Calculations on a Ru atom (bonded to 4 O) of intact adsorbed RuO4 on (2×1)-reconstructed Si0.5Ge0.5(100) with each dimer atom capped by a single Cl (coverage 0.82 per nm²) with r²SCAN+rVV10 (remark: one random arrangement of the alloy; at best metastable, as a reacted form is lower; a bond of the surface opens) yield a smallest bond length d(Ru–O) of 1.67 Å, a distance from Ru to its farthest bonded O neighbor of 1.91 Å and a height h above the top non-H atom of the adsorbate-free slab of 1.5 Å.

Calculations on a Ru atom (bonded to 3 O of the surface) of the adsorbed product of the step O-H* + O-Ru(EtCp)* → (O)2Ru* + EtCpH (earlier: Ru(EtCp)(dmpd) binds at O-H and loses dmpd as Hdmpd; dmpd = 2,4-dimethylpentadienyl) on amorphous SiO2 with 4.1 OH per nm² (coverage 0.69 per nm²) with r²SCAN+rVV10 (remark: one small patch, and a learned potential made the glass; the surface is metastable, as it has a lower form; the product may have lower forms) yield a d_min(Ru_ads–O_surf) of 1.93 Å, a largest Ru(adsorbate)–O(surface) bond distance of 2.43 Å and a height h above the top non-H atom of the adsorbate-free slab of -0.6 Å.